Simulation summary

We ran B3LYP-D4/C-PCM with no outer waters on the aqueous [Cu(C2H3N)(H2O)3]⁺ ion (distorted tetrahedral, singlet, ligand bound by 1 N; ligand, in any protonation state: acetonitrile) and found that its oxygen–hydrogen bond length for the most positive hydrogen is 0.970 angstrom, its vibrational zero-point energy is 308.4 kJ/mol and its coordination number of the Cu center is 4.
We ran HSE06 ΔSCF on r2SCAN+rVV10 geometries on a surface Ga atom (bonded to O and 3 N; 1.8 Å below the surface's top heavy atom; one of 12 alike) of GaN(0001), with OH on three in four of the top Ga atoms and H2O on the rest (remark: its lab check passed, but had no case like this; the slab has an unscreened polarization field; the surface is metastable, as it has a lower form; the slab's own field lowers the top's lines by roughly 0.2 eV against the substrate's) and found that its Ga 2p3/2 core-level shift with respect to the substrate line is -0.06 eV.